First-principles data

gas-phase reaction e + CBrI → CBr + I⁺ + 2e
functional: ωB97M-V//ωB97X-D3(BJ)
0 K thermochemical limit for the reaction: 12.24 eV